Computed values

r²SCAN+rVV10 run on bare cubic TaN(100), distorted, reaction HfI4 → HfI3* + I*, 1.54 nm² of surface per supercell (remark: its electronic state is in doubt; the ideal slab's distortion is peculiar to this cell) finished: d_TS(Hf–I) of the bond cleaved in the reaction = 4.53 Å, lower bound on the saddle-point imaginary frequency = 27 cm⁻¹, ZPE(TS) − ZPE(separated reactants) = 0.02 eV